Computed values

S substituting for W at a ⟨100⟩ edge dislocation in tungsten [Im3̄m] (⟨100⟩(011) slip system, dislocation line along ⟨011⟩, one defect every 8.9 Å along the dislocation) was studied in GGA-PBEsol, where its distance from S to its nearest atom (at the core) equals 2.40 Å, its Löwdin charge of S (at the core) equals 0.13 e, its distance of its best site from the core's centre equals 1.6 Å and its excess Voronoi volume of its best site in the clean core equals -5.7 %.
S_Te substitutional defect at a 30° Shockley partial with Cd core in cadmium telluride [F4̄3m] (Burgers vector 1/6⟨112⟩, line along ⟨110⟩, glide plane (111), core structure: glide set, unreconstructed, one defect per 18.5 Å of line) was studied in r²SCAN, where its distance from S to its nearest atom (at the core, charge 0) equals 2.50 Å, its Löwdin charge of S (at the core, charge 0) equals -1.11 e, its distance of its best site from the core's centre (charge 0) equals 2.9 Å and its excess Voronoi volume of its best site in the clean core (charge 0) equals -1.3 %.
S substituting for C at an a-type threading edge dislocation (TED) in silicon carbide [P6₃mc] (4H stacking, [0001] line with b = 1/3⟨11-20⟩, glide on (11̄00), lowest-energy reconstruction found for the core, single defect per 10.1 Å length of dislocation) was studied in r²SCAN, where its distance from S to its nearest atom (at the core, charge 0) equals 2.20 Å, its Löwdin charge of S (at the core, charge 0) equals -0.08 e, its distance of its best site from the core's centre (charge 0) equals 1.0 Å and its excess Voronoi volume of its best site in the clean core (charge 0) equals 35.0 %.